Computed values

Formula & Symmetry & Functional & Result \\
\hline
NaCa₂Al₂(PO₄)₂(OH)F₄·2H₂O & P2₁/m & r²SCAN & H–O nearest-neighbor distance 0.98 Å; P–O nearest-neighbor distance 1.52 Å; Al–F nearest-neighbor distance 1.79 Å; Na–F nearest-neighbor distance 2.16 Å; Ca–F nearest-neighbor distance 2.27 Å \\
Rb2CrVS4 & C2/c & r2SCAN+rVV10 & V–S nearest-neighbor distance 2.21 Å; Cr–S nearest-neighbor distance 2.26 Å; Rb–S nearest-neighbor distance 3.43 Å \\
KMnSe2 & P-1 & r2SCAN+rVV10 & Mn–Se nearest-neighbor distance 2.40 Å; K–Se nearest-neighbor distance 3.31 Å \\
HfNb & P4/nmm & r²SCAN & Nb–Nb nearest-neighbor distance 2.79 Å; Hf–Nb nearest-neighbor distance 2.98 Å \\
RbEu₂I₅ & P2₁/c & r2SCAN+rVV10 & Eu–I nearest-neighbor distance 3.22 Å; Rb–I nearest-neighbor distance 3.62 Å \\
FrCeAuS₃ & Cmcm & r2SCAN+rVV10 & Au–S nearest-neighbor distance 2.42 Å; Ce–S nearest-neighbor distance 2.75 Å; Fr–S nearest-neighbor distance 3.56 Å \\
Gd₄UN₅ & I4/m & r²SCAN & U–N nearest-neighbor distance 2.33 Å; Gd–N nearest-neighbor distance 2.47 Å \\
AlPaVO6 & P312 & r²SCAN & Al–O nearest-neighbor distance 1.90 Å; V–O nearest-neighbor distance 1.93 Å; Pa–O nearest-neighbor distance 2.20 Å \\